- F on O's site in amorphous In-Ga oxide (In:Ga = 3:1), at an O site originally bonded to Ga at 1.89 Å, Ga at 1.98 Å, In at 2.15 Å, In at 2.45 Å: DD-PBE0 (remark: a learned potential made the glass; not checked against measurements; one site in one model) reaction energy ΔE for V_O (charge 0) + ½F2 → filled site (charge +1) with EF at the conduction band minimum (negative if favourable) -4.71 eV, reaction energy ΔE for V_O (charge +2) + ½F2 → filled site (charge +1) with EF at the conduction band minimum (negative if favourable) -3.71 eV
- F_O defect in amorphous InGaZnO4 with a low mass density of 5.24 g cm⁻³, at an O site originally bonded to Ga at 1.82 Å, In at 2.15 Å, In at 2.19 Å: HSE (remark: a learned potential made the glass; not checked against measurements; one site in one model) reaction energy ΔE for V_O (charge 0) + ½F2 → filled site (charge +1) with EF at the conduction band minimum (negative if favourable) -4.72 eV, reaction energy ΔE for V_O (charge +2) + ½F2 → filled site (charge +1) with EF at the conduction band minimum (negative if favourable) -5.63 eV
- N_O defect in a-In-Ga-O (In/Ga = 2/1), at an O site originally bonded to Ga at 1.85 Å, In at 2.17 Å, In at 2.18 Å, Ga at 2.23 Å: HSE06 (relaxed in HSE06) (remark: a learned potential made the glass; not checked against measurements, and a related check on crystals missed; one site in one model) reaction energy ΔE for V_O (charge 0) + ½N2 → filled site (charge -1) with EF at the conduction band minimum (negative if favourable) 0.20 eV, reaction energy ΔE for V_O (charge +2) + ½N2 → filled site (charge -1) with EF at the conduction band minimum (negative if favourable) 0.81 eV
- N_O in amorphous In-Ga-Zn-O (In:Ga:Zn = 1:4:1), at an O site originally bonded to Ga at 1.81 Å, Ga at 1.91 Å, In at 2.12 Å: HSE06 (relaxed in HSE06) (remark: a learned potential made the glass; not checked against measurements, and a related check on crystals missed; one site in one model) reaction energy ΔE for V_O (charge 0) + ½N2 → filled site (charge -1) with EF at the conduction band minimum (negative if favourable) -0.51 eV, reaction energy ΔE for V_O (charge +2) + ½N2 → filled site (charge -1) with EF at the conduction band minimum (negative if favourable) 0.16 eV
- F_O in amorphous In-Ga-Zn-O (In:Ga:Zn = 3:2:1), at an O site originally bonded to Ga at 1.85 Å, Ga at 1.97 Å, In at 2.25 Å, In at 2.63 Å: DD-PBE0 (remark: a learned potential made the glass; not checked against measurements; one site in one model) reaction energy ΔE for V_O (charge 0) + ½F2 → filled site (charge +1) with EF at the conduction band minimum (negative if favourable) -3.83 eV, reaction energy ΔE for V_O (charge +2) + ½F2 → filled site (charge +1) with EF at the conduction band minimum (negative if favourable) -4.31 eV
- F_O in amorphous In-Ga-Zn-O (In:Ga:Zn = 4:2:3), at an O site originally bonded to Ga at 1.83 Å, Zn at 2.03 Å, In at 2.18 Å: HSE06 (relaxed in HSE06) (remark: a learned potential made the glass; not checked against measurements; one site in one model) reaction energy ΔE for V_O (charge 0) + ½F2 → filled site (charge +1) with EF at the conduction band minimum (negative if favourable) -4.91 eV
- F on O's site in amorphous In-Zn oxide (In:Zn = 1:2), at an O site originally bonded to Zn at 1.92 Å, Zn at 1.99 Å, Zn at 2.08 Å, In at 2.10 Å: r²SCAN (remark: a learned potential made the glass; not checked against measurements; one site in one model; a lower form of another sort isn't counted) reaction energy ΔE for V_O (charge 0) + ½F2 → filled site (charge +1) with EF at the conduction band minimum (negative if favourable) -4.04 eV, reaction energy ΔE for V_O (charge +2) + ½F2 → filled site (charge +1) with EF at the conduction band minimum (negative if favourable) -3.26 eV
- F_O defect in a-In-Ga-O (In/Ga = 1/5), at an O site originally bonded to Ga at 1.82 Å, Ga at 1.85 Å, In at 2.13 Å: r²SCAN (remark: a learned potential made the glass; not checked against measurements; one site in one model) reaction energy ΔE for V_O (charge 0) + ½F2 → filled site (charge +1) with EF at the conduction band minimum (negative if favourable) -4.29 eV, reaction energy ΔE for V_O (charge +2) + ½F2 → filled site (charge +1) with EF at the conduction band minimum (negative if favourable) -5.78 eV
- F_O defect in a-In-Zn-O (In/Zn = 1/5), at an O site originally bonded to Zn at 2.00 Å, Zn at 2.11 Å, In at 2.15 Å, In at 2.21 Å: r²SCAN (remark: a learned potential made the glass; not checked against measurements; one site in one model) reaction energy ΔE for V_O (charge 0) + ½F2 → filled site (charge +1) with EF at the conduction band minimum (negative if favourable) -5.10 eV, reaction energy ΔE for V_O (charge +2) + ½F2 → filled site (charge +1) with EF at the conduction band minimum (negative if favourable) -4.23 eV
- N_O in amorphous In-Ga-Zn-O (In:Ga:Zn = 2:1:1), at an O site originally bonded to Ga at 1.79 Å, Zn at 1.93 Å, In at 2.08 Å: r²SCAN (remark: a learned potential made the glass; not checked against measurements, and a related check on crystals missed; one site in one model) reaction energy ΔE for V_O (charge 0) + ½N2 → filled site (charge -1) with EF at the conduction band minimum (negative if favourable) 1.04 eV, reaction energy ΔE for V_O (charge +2) + ½N2 → filled site (charge -1) with EF at the conduction band minimum (negative if favourable) 1.15 eV
- F on O's site in amorphous In2O3, at an O site originally bonded to In at 2.15 Å, In at 2.17 Å, In at 2.20 Å, In at 2.33 Å: r²SCAN (remark: a learned potential made the glass; not checked against measurements; one site in one model) reaction energy ΔE for V_O (charge 0) + ½F2 → filled site (charge +1) with EF at the conduction band minimum (negative if favourable) -4.99 eV, reaction energy ΔE for V_O (charge +2) + ½F2 → filled site (charge +1) with EF at the conduction band minimum (negative if favourable) -4.27 eV
- F_O in amorphous In-Ga-Zn-O (In:Ga:Zn = 4:1:1), at an O site originally bonded to Ga at 2.07 Å, In at 2.18 Å, In at 2.19 Å, In at 2.20 Å: HSE06 (relaxed in HSE06) (remark: a learned potential made the glass; not checked against measurements; one site in one model) reaction energy ΔE for V_O (charge +2) + ½F2 → filled site (charge +1) with EF at the conduction band minimum (negative if favourable) -4.17 eV